{"compound": "SnSi7", "space_group": "P3m1", "system": "neutral vacancy on the Si sublattice (site 6 of 7), supercell size: 32 atoms", "method": "GFN1-xTB (tight binding)", "density of states within about 0.4 eV of the Fermi level [states/eV per atom]": 0.256}
{"compound": "GeSb2Se4", "space_group": "R-3m", "system": "neutral vacancy on the Ge sublattice, supercell size: 28 atoms", "method": "BLYP", "density of states within about 0.4 eV of the Fermi level [states/eV per atom]": 0.383}
{"compound": "MgLa2Ni2", "space_group": "P4/mbm", "method": "r2SCAN meta-GGA", "density of states within about 0.4 eV of the Fermi level [states/eV per atom]": 0.726}
{"compound": "GaVTe4", "space_group": "P2/m", "system": "neutral vacancy on the Ga sublattice, supercell size: 24 atoms", "method": "PBE+D3(BJ)", "density of states within about 0.4 eV of the Fermi level [states/eV per atom]": 0.623, "net spin moment of the cell [μB]": 0.002, "largest spin moment on one atom [μB]": 0.893}
{"compound": "Al4As2S3", "space_group": "P-6m2", "method": "PBE+D3", "remark": "doubtful", "density of states within about 0.4 eV of the Fermi level [states/eV per atom]": 0.208}
{"compound": "LaAlRu", "space_group": "Imma", "method": "r2SCAN meta-GGA", "density of states within about 0.4 eV of the Fermi level [states/eV per atom]": 0.683}
{"compound": "ScTe", "space_group": "P63/mmc", "system": "neutral interstitial Sc, supercell size: 32 atoms", "method": "revTPSS", "density of states within about 0.4 eV of the Fermi level [states/eV per atom]": 0.720}
{"compound": "Mg2AlB6", "space_group": "P6/mmm", "system": "neutral vacancy on the B sublattice (site 1 of 2), supercell size: 36 atoms", "method": "DFT (PBE)", "density of states within about 0.4 eV of the Fermi level [states/eV per atom]": 0.175}
{"compound": "GaAlNAs", "space_group": "P3m1", "method": "MS2", "density of states within about 0.4 eV of the Fermi level [states/eV per atom]": 0.087}
{"compound": "FeB-type ThSi", "system": "Y atom occupying a Th lattice site, substitution level 1/16", "method": "r2SCAN+SOC", "density of states within about 0.4 eV of the Fermi level [states/eV per atom]": 0.644}
{"compound": "LiAgAu2", "space_group": "F222", "method": "WC", "density of states within about 0.4 eV of the Fermi level [states/eV per atom]": 0.247}
{"compound": "EuGe2-type CaSi2", "space_group": "P-3m1", "method": "r2SCAN meta-GGA", "density of states within about 0.4 eV of the Fermi level [states/eV per atom]": 0.152}
{"compound": "rutile-type CrO2", "system": "Sc atom occupying a Cr lattice site, substitution level 1/8", "method": "DFT (PBEsol)", "density of states within about 0.4 eV of the Fermi level [states/eV per atom]": 0.366, "spin polarisation near the Fermi level [%]": 95.23, "net spin moment of the cell [μB]": 13, "largest spin moment on one atom [μB]": 2.077}
{"compound": "PdAu", "space_group": "R-3m", "system": "Pt atom occupying an Au lattice site, biaxially strained by +0.8% in the (0001) plane ({111} in cubic notation), substituted fraction 1/16", "method": "revPBE", "remark": "doubtful", "density of states within about 0.4 eV of the Fermi level [states/eV per atom]": 0.701}
{"compound": "YbC6", "space_group": "P63/mmc", "system": "neutral vacancy on the Yb sublattice, supercell size: 56 atoms", "method": "RPBE", "density of states within about 0.4 eV of the Fermi level [states/eV per atom]": 0.207}
{"compound": "C14 ScOs2", "system": "Ti atom occupying a Sc lattice site, substitution level 1/12", "method": "WC", "density of states within about 0.4 eV of the Fermi level [states/eV per atom]": 0.921}
{"compound": "WMoN2", "space_group": "P3m1", "system": "S atom occupying a N lattice site (site 3 of 4), substitution level 1/16", "method": "DFT (PBE)", "density of states within about 0.4 eV of the Fermi level [states/eV per atom]": 0.412}
{"compound": "Sr2HfRuO6", "space_group": "I4/m", "method": "DFT (PBEsol)", "density of states within about 0.4 eV of the Fermi level [states/eV per atom]": 0.300, "spin polarisation near the Fermi level [%]": -66.75, "largest spin moment on one atom [μB]": 1.078}
{"compound": "RuCuAl4", "space_group": "P4/mmm", "system": "neutral C interstitial defect, supercell size: 24 atoms", "method": "AM05", "density of states within about 0.4 eV of the Fermi level [states/eV per atom]": 0.336}
{"compound": "Mo3Sb7", "space_group": "Im-3m", "method": "WC", "density of states within about 0.4 eV of the Fermi level [states/eV per atom]": 0.840}
{"compound": "Ta4AlC3 MAX phase", "method": "r2SCAN meta-GGA", "density of states within about 0.4 eV of the Fermi level [states/eV per atom]": 0.294}
{"compound": "WMoSi4", "space_group": "P-1", "method": "rVV10", "density of states within about 0.4 eV of the Fermi level [states/eV per atom]": 0.133}
{"compound": "WPtS3Te", "space_group": "P3m1", "system": "neutral Pt antisite on the W site, supercell size: 24 atoms", "method": "DFT-LDA", "density of states within about 0.4 eV of the Fermi level [states/eV per atom]": 0.622}
{"compound": "FeCoMnNi", "space_group": "P4mm", "method": "DFT (PBE)", "density of states within about 0.4 eV of the Fermi level [states/eV per atom]": 0.860, "spin polarisation near the Fermi level [%]": -45.89, "largest spin moment on one atom [μB]": 3.314}